First-principles data

intermetallic MgPd3Ag (No. 15)
functional: DFT (r2SCAN)
number of 4d electrons per palladium atom in filled states: 9.5
centre of gravity of the occupied Pd 4d states with respect to the Fermi energy: -2.37 eV
number of 4d electrons per silver atom in filled states: 9.8
centre of gravity of the occupied Ag 4d states with respect to the Fermi energy: -4.69 eV

intermetallic RhPt2Cu (No. 65)
functional: DFT (r2SCAN)
number of 4d electrons per rhodium atom in filled states: 8.3
centre of gravity of the occupied Rh 4d states with respect to the Fermi energy: -2.76 eV
number of 5d electrons per platinum atom in filled states: 8.9
centre of gravity of the occupied Pt 5d states with respect to the Fermi energy: -3.49 eV
number of 3d electrons per copper atom in filled states: 9.8
centre of gravity of the occupied Cu 3d states with respect to the Fermi energy: -2.09 eV

copper chromium tin telluride (CuCrSnTe4) (No. 74)
functional: r2SCAN+rVV10
number of 3d electrons per copper atom in filled states: 9.8
centre of gravity of the occupied Cu 3d states with respect to the Fermi energy: -2.39 eV
number of 3d electrons per chromium atom in filled states: 4.8
centre of gravity of the occupied Cr 3d states with respect to the Fermi energy: -2.24 eV
number of 5s electrons per tin atom in filled states: 1.5
centre of gravity of the occupied Sn 5s states with respect to the Fermi energy: -7.59 eV

C8H10Br2N6Zn (No. 2)
functional: r2SCAN+rVV10
number of 3d electrons per zinc atom in filled states: 10
DOS-weighted average of E − E_VBM over occupied Zn 3d states: -5.43 eV
number of 2p electrons per carbon atom in filled states: 2.6
DOS-weighted average of E − E_VBM over occupied C 2p states: -5.63 eV
number of 2p electrons per nitrogen atom in filled states: 3.9
DOS-weighted average of E − E_VBM over occupied N 2p states: -4.84 eV

Cs3I4Re3S4 (No. 225)
functional: r2SCAN+rVV10
number of 5p electrons per iodine atom in filled states: 5.5
DOS-weighted average of E − E_VBM over occupied I 5p states: -1.12 eV

vanadium chromium aluminum carbide (V4Cr2Al3C3) (No. 15)
functional: DFT (r2SCAN)
number of 3d electrons per vanadium atom in filled states: 3.9
centre of gravity of the occupied V 3d states with respect to the Fermi energy: -2.64 eV
number of 3d electrons per chromium atom in filled states: 5.1
centre of gravity of the occupied Cr 3d states with respect to the Fermi energy: -2.55 eV
number of 3p electrons per aluminum atom in filled states: 2.3
centre of gravity of the occupied Al 3p states with respect to the Fermi energy: -3.53 eV

intermetallic Zr8Co2Pt (No. 12)
functional: DFT (r2SCAN)
number of 4d electrons per zirconium atom in filled states: 3.1
centre of gravity of the occupied Zr 4d states with respect to the Fermi energy: -1.93 eV
number of 3d electrons per cobalt atom in filled states: 7.9
centre of gravity of the occupied Co 3d states with respect to the Fermi energy: -2.15 eV
number of 5d electrons per platinum atom in filled states: 8.9
centre of gravity of the occupied Pt 5d states with respect to the Fermi energy: -4.37 eV

silver manganese oxide (AgMnO3) (No. 65)
functional: r2SCAN+U
number of 4d electrons per silver atom in filled states: 9.4
centre of gravity of the occupied Ag 4d states with respect to the Fermi energy: -3.53 eV
number of 3d electrons per manganese atom in filled states: 4.8
centre of gravity of the occupied Mn 3d states with respect to the Fermi energy: -4.65 eV
number of 2p electrons per oxygen atom in filled states: 4.9
centre of gravity of the occupied O 2p states with respect to the Fermi energy: -3.82 eV

intermetallic La8Co2In3 (No. 31)
functional: DFT (r2SCAN)
number of 5s electrons per indium atom in filled states: 1.2
centre of gravity of the occupied In 5s states with respect to the Fermi energy: -5.38 eV
number of 5p electrons per indium atom in filled states: 2.2
centre of gravity of the occupied In 5p states with respect to the Fermi energy: -1.33 eV

La2ZnRhO6 (P21/c)
functional: DFT (r2SCAN)
number of 5d electrons per lanthanum atom in filled states: 1.1
DOS-weighted average of E − E_VBM over occupied La 5d states: -3.61 eV
number of 4f electrons per lanthanum atom in filled states: 0.2
DOS-weighted average of E − E_VBM over occupied La 4f states: -2.60 eV
number of 3d electrons per zinc atom in filled states: 9.9
DOS-weighted average of E − E_VBM over occupied Zn 3d states: -5.41 eV

C26H32Cl2MnN4O2 (No. 2)
functional: r2SCAN+rVV10
number of 2p electrons per nitrogen atom in filled states: 4.0
DOS-weighted average of E − E_VBM over occupied N 2p states: -6.82 eV
number of 1s electrons per hydrogen atom in filled states: 0.6
DOS-weighted average of E − E_VBM over occupied H 1s states: -7.15 eV
number of 3d electrons per manganese atom in filled states: 5.2
DOS-weighted average of E − E_VBM over occupied Mn 3d states: -2.07 eV

intermetallic RhIrPt2 (No. 129)
functional: DFT (r2SCAN)
number of 4d electrons per rhodium atom in filled states: 8.2
centre of gravity of the occupied Rh 4d states with respect to the Fermi energy: -3.08 eV
number of 5d electrons per iridium atom in filled states: 7.8
centre of gravity of the occupied Ir 5d states with respect to the Fermi energy: -3.85 eV
number of 5d electrons per platinum atom in filled states: 8.9
centre of gravity of the occupied Pt 5d states with respect to the Fermi energy: -3.77 eV

BaBi (C2/m)
functional: r2SCAN+rVV10
number of 5p electrons per barium atom in filled states: 6.0
centre of gravity of the occupied Ba 5p states with respect to the Fermi energy: -14.11 eV
number of 6s electrons per bismuth atom in filled states: 1.8
centre of gravity of the occupied Bi 6s states with respect to the Fermi energy: -10.41 eV
number of 6p electrons per bismuth atom in filled states: 4.4
centre of gravity of the occupied Bi 6p states with respect to the Fermi energy: -1.86 eV

strontium lanthanum aluminum antimonide (Sr2LaAl2Sb4) (No. 12)
functional: r2SCAN+rVV10
number of 5p electrons per antimony atom in filled states: 4.0
centre of gravity of the occupied Sb 5p states with respect to the Fermi energy: -3.16 eV

YMg2Ag2 (I4/mmm)
functional: DFT (r2SCAN)
number of 4d electrons per yttrium atom in filled states: 2.1
centre of gravity of the occupied Y 4d states with respect to the Fermi energy: -1.71 eV
number of 4d electrons per silver atom in filled states: 9.8
centre of gravity of the occupied Ag 4d states with respect to the Fermi energy: -5.32 eV

C11H6ClMnO4S (No. 2)
functional: r2SCAN+rVV10
number of 2p electrons per oxygen atom in filled states: 4.4
DOS-weighted average of E − E_VBM over occupied O 2p states: -6.29 eV
number of 3p electrons per sulfur atom in filled states: 4.2
DOS-weighted average of E − E_VBM over occupied S 3p states: -2.26 eV
number of 3p electrons per chlorine atom in filled states: 5.1
DOS-weighted average of E − E_VBM over occupied Cl 3p states: -2.98 eV

B2IrO6Rh (No. 148)
functional: DFT (r2SCAN)
number of 4d electrons per rhodium atom in filled states: 7.3
DOS-weighted average of E − E_VBM over occupied Rh 4d states: -2.58 eV
number of 5d electrons per iridium atom in filled states: 7.1
DOS-weighted average of E − E_VBM over occupied Ir 5d states: -2.34 eV
number of 2p electrons per boron atom in filled states: 1.0
DOS-weighted average of E − E_VBM over occupied B 2p states: -6.98 eV

CaMn2O4 (Fddd)
functional: r2SCAN+U
number of 3d electrons per manganese atom in filled states: 4.9
DOS-weighted average of E − E_VBM over occupied Mn 3d states: -3.29 eV
number of 2p electrons per oxygen atom in filled states: 5.1
DOS-weighted average of E − E_VBM over occupied O 2p states: -2.81 eV

intermetallic La2Ga5Al (No. 38)
functional: DFT (r2SCAN)
number of 5d electrons per lanthanum atom in filled states: 2.3
centre of gravity of the occupied La 5d states with respect to the Fermi energy: -2.10 eV
number of 4f electrons per lanthanum atom in filled states: 0.1
centre of gravity of the occupied La 4f states with respect to the Fermi energy: -1.39 eV
number of 4s electrons per gallium atom in filled states: 1.1
centre of gravity of the occupied Ga 4s states with respect to the Fermi energy: -5.85 eV

TiV4Ga (Cmmm)
functional: DFT (r2SCAN)
number of 4p electrons per gallium atom in filled states: 2.8
centre of gravity of the occupied Ga 4p states with respect to the Fermi energy: -2.79 eV

Hf2CoAl3 (P63/mmc)
functional: DFT (r2SCAN)
number of 5d electrons per hafnium atom in filled states: 3.1
centre of gravity of the occupied Hf 5d states with respect to the Fermi energy: -1.85 eV
number of 3d electrons per cobalt atom in filled states: 7.8
centre of gravity of the occupied Co 3d states with respect to the Fermi energy: -1.94 eV
number of 3p electrons per aluminum atom in filled states: 2.4
centre of gravity of the occupied Al 3p states with respect to the Fermi energy: -3.40 eV

C9H7BrO2 (No. 1)
functional: r2SCAN+rVV10
number of 4p electrons per bromine atom in filled states: 5.0
DOS-weighted average of E − E_VBM over occupied Br 4p states: -2.26 eV

garnet-type Ca3O12Te2Zn3
functional: DFT (r2SCAN)
number of 3d electrons per zinc atom in filled states: 9.9
DOS-weighted average of E − E_VBM over occupied Zn 3d states: -3.95 eV
number of 5s electrons per tellurium atom in filled states: 0.7
DOS-weighted average of E − E_VBM over occupied Te 5s states: -9.31 eV
number of 5p electrons per tellurium atom in filled states: 1.2
DOS-weighted average of E − E_VBM over occupied Te 5p states: -5.21 eV

Ra2CmSbO6 (No. 225)
functional: DFT (r2SCAN)
number of 5p electrons per antimony atom in filled states: 1.1
DOS-weighted average of E − E_VBM over occupied Sb 5p states: -4.98 eV
number of 2p electrons per oxygen atom in filled states: 5.1
DOS-weighted average of E − E_VBM over occupied O 2p states: -2.67 eV